At the HSE06 level, a tungsten-for-titanium substitution in Ti₂CrN₃ [P3̄m1] (doped with 25% tungsten) shows a total spin moment ms of the cell of 4.891 μB and a maximum atom-resolved spin moment of 2.772 μB.

According to PBEsol+D3(BJ), a neutral Si vacancy in SnGeSi2O8 [Cmmm] (24-atom cell) has a total spin moment ms of the cell of 3.943 μB and a maximum atom-resolved spin moment of 0.376 μB.

At the PBE+D3(BJ) level, a bromine-for-sulfur substitution (next to 3 In) in ordered In₀.₅Ga₀.₅S [P6̄m2] (doped with 6.25% bromine) (remark: doubtful: the moment doesn't fit the electron count, so bands are partly filled on this k-mesh) shows a total spin moment ms of the cell of 0.556 μB and a maximum atom-resolved spin moment of 0.083 μB.

At the LDA level, a neutral zinc-site vacancy in ordered Cd₀.₅Zn₀.₅S [R3m] (28 atoms/cell) (remark: doubtful) shows a total spin moment ms of the cell of 0.459 μB and a maximum atom-resolved spin moment of 0.082 μB.

At the PBE level, neutral antisite gallium on the selenium sublattice in ordered GaSe₀.₂₅S₀.₇₅ [P3m1] (biaxial ε∥ = -0.8% on (0001), 32 atoms/cell) (remark: doubtful) shows a total spin moment ms of the cell of 0.000 μB and a maximum atom-resolved spin moment of 0.000 μB.

At the WC level, a neutral aluminum-site vacancy (site 3 of 4) in In₂Al₄NP₅ [P1] (24 atoms/cell) (remark: doubtful) shows a total spin moment ms of the cell of 0.017 μB and a maximum atom-resolved spin moment of 0.002 μB.

At the PBE level, a neutral Ge-on-Ti antisite (site 2 of 2) in GeTi2VO8 [Cmm2] (24-atom cell) shows a total spin moment ms of the cell of 1.999 μB and a maximum atom-resolved spin moment of 0.920 μB.

According to PBE+D3(BJ), a neutral N vacancy in wurtzite AlN [P63mc] (36-atom cell) has a total spin moment ms of the cell of 1 μB and a maximum atom-resolved spin moment of 0.051 μB.

At the PBE+D3 level, a neutral aluminum-site vacancy (site 3 of 3) in ordered Al₁.₅Ga₀.₅O₃ [R3] (40 atoms/cell) shows a total spin moment ms of the cell of 3 μB and a maximum atom-resolved spin moment of 0.247 μB.

According to PBE, a neutral magnesium-site vacancy in MgZnGe₂O₆ [R3] (40 atoms/cell) has a total spin moment ms of the cell of 2 μB and a maximum atom-resolved spin moment of 0.157 μB.

According to LDA, an antimony-for-tin substitution in ZrSnS₂Se₂ [P3m1] (1 in every 4 substituted) (remark: doubtful) has a total spin moment ms of the cell of 0.408 μB and a maximum atom-resolved spin moment of 0.056 μB.

According to PBEsol+D3(BJ), a zinc-for-boron substitution in RbMgBO₃ [P6₃/mmc] (1 in every 6 substituted) (remark: doubtful: the moment doesn't fit the electron count, so bands are partly filled on this k-mesh) has a total spin moment ms of the cell of 0.847 μB and a maximum atom-resolved spin moment of 0.093 μB.

At the PBE+D3(BJ) level, neutral antisite gallium on the sulfur sublattice in Ga₄TeSe₂S [P3m1] (32 atoms/cell) (remark: doubtful) shows a total spin moment ms of the cell of 0.959 μB.

According to r2SCAN, a neutral monovacancy (site 3 of 4) in elemental silicon [C2/m] (48 atoms/cell) (remark: doubtful: the moment doesn't fit the electron count, so bands are partly filled on this k-mesh) has a total spin moment ms of the cell of 1 μB and a maximum atom-resolved spin moment of 0.203 μB.

At the r2SCAN level, a neutral aluminum-site vacancy in Mg₂GaAl₃O₈ [R3̄m] (28 atoms/cell) shows a total spin moment ms of the cell of 3 μB and a maximum atom-resolved spin moment of 0.489 μB.

At the PBEsol level, the neutral oxygen self-interstitial in HfWO₅ [Pmma] (28 atoms/cell) (remark: doubtful) shows a total spin moment ms of the cell of 0.167 μB and a maximum atom-resolved spin moment of 0.086 μB.

At the PBE+D3(BJ) level, Hf₄S₅ClSe₂ [Cm] (near configuration) (remark: doubtful: the moment doesn't fit the electron count, so bands are partly filled on this k-mesh) shows a total spin moment ms of the cell of 0.661 μB and a maximum atom-resolved spin moment of 0.042 μB.

At the PBE level, a neutral Hf vacancy in a sheet of HfSe2 (under +1% of biaxial strain in its plane, 36-atom cell) (remark: doubtful: the moment doesn't fit the electron count, so bands are partly filled on this k-mesh) shows a total spin moment ms of the cell of 1.5 μB and a maximum atom-resolved spin moment of 0.229 μB.

At the AM05 level, a neutral zinc-site vacancy in zinc monoxide (36 atoms/cell) (remark: doubtful: the moment doesn't fit the electron count, so bands are partly filled on this k-mesh) shows a total spin moment ms of the cell of 1.877 μB and a maximum atom-resolved spin moment of 0.268 μB.

According to PBEsol, neutral antisite cadmium on the nickel sublattice in CdNiO₂ [R3̄m] (28 atoms/cell) has a total spin moment ms of the cell of 11.97 μB and a maximum atom-resolved spin moment of 1.492 μB.

At the PBEsol level, a neutral nitrogen-site vacancy (site 8 of 8) in GeSi₂N₄ [Pm] (28 atoms/cell) (remark: doubtful) shows a total spin moment ms of the cell of 0.439 μB and a maximum atom-resolved spin moment of 0.121 μB.

At the PW91 level, a phosphorus-for-carbon substitution in 3C-carborundum [F4̄3m] (1 in every 16 substituted) (remark: doubtful) shows a total spin moment ms of the cell of 0.337 μB and a maximum atom-resolved spin moment of 0.005 μB.

At the LAK level, a neutral barium-site vacancy in BST 50/50 [P4mm] (40 atoms/cell) (remark: doubtful) shows a total spin moment ms of the cell of 2 μB.

At the PBE level, a neutral Al vacancy (6-fold site) in InGaAl2O6 [Cm] (30-atom cell) shows a total spin moment ms of the cell of 3 μB and a maximum atom-resolved spin moment of 0.534 μB.

According to PBE, a neutral aluminum-site vacancy in ordered Al₀.₇₅Ga₀.₂₅N [Pm3̄m] (32 atoms/cell) (remark: doubtful: the moment doesn't fit the electron count, so bands are partly filled on this k-mesh) has a total spin moment ms of the cell of 0.594 μB and a maximum atom-resolved spin moment of 0.019 μB.

According to LDA, an antimony-for-tellurium substitution (site 6 of 6) in Mg₃Cd₅Se₂Te₆ [Cm] (1 in every 18 substituted) (remark: doubtful) has a total spin moment ms of the cell of 0.389 μB and a maximum atom-resolved spin moment of 0.062 μB.

According to PBEsol, neutral antisite phosphorus on the molybdenum sublattice in MoPO₅ [P4/n] (28 atoms/cell) has a total spin moment ms of the cell of 3 μB and a maximum atom-resolved spin moment of 0.830 μB.

At the PBE level, a tantalum-for-zirconium substitution (site 1 of 2) in ZrSiC₂ [P3m1] (1 in every 8 substituted) (remark: doubtful) shows a total spin moment ms of the cell of 0.500 μB and a maximum atom-resolved spin moment of 0.062 μB.

At the PBEsol level, the neutral lithium interstitial in CaCH₂O₃Cl [C2/m] (32 atoms/cell) shows a total spin moment ms of the cell of 1 μB and a maximum atom-resolved spin moment of 0.152 μB.

At the LDA level, Bi substituting for Pt (site 2 of 2) in SnPtS2Se2 [P3m1] (25% Bi) (remark: doubtful) shows a total spin moment ms of the cell of 0.256 μB and a maximum atom-resolved spin moment of 0.118 μB.

At the PBEsol level, a nitrogen-for-oxygen substitution (site 1 of 3) in B-ditantalum pentoxide [C2/c] (doped with 10% nitrogen) shows a total spin moment ms of the cell of 1 μB and a maximum atom-resolved spin moment of 0.449 μB.

At the PBE+D3 level, a neutral Na vacancy (4-fold site) in Na2S [Pnma] (24-atom cell) shows a total spin moment ms of the cell of 0.949 μB and a maximum atom-resolved spin moment of 0.199 μB.